Calculated properties

- Ti2W4Tc (#65): r²SCAN ΔHf -0.16 eV/atom
- NaTcO3 (#221), wavelength: 633, thickness: 20: PBEsol lowest plasma energy Ep over electric-field directions 5.74 eV, energy width ΔE of the transparent range above the lowest plasmon resonance 0.59 eV, spectral reflectance at 633 nm 80 %, localised surface plasmon Q factor (−ε1/ε2) for 633 nm light 4.01, CIE L* 56, a* 69